Simulation summary

Mn2CoGe (space group F-43m) was studied in GGA-PBEsol (remark: doubtful), where its Debye temperature from elastic constants equals 472.9 K.

Within r²SCAN, BaNiO3-type BaTiSe3 (uniaxial [0001] strain of -1%) is found to have a volume per atom of 26.1 Å^3/atom.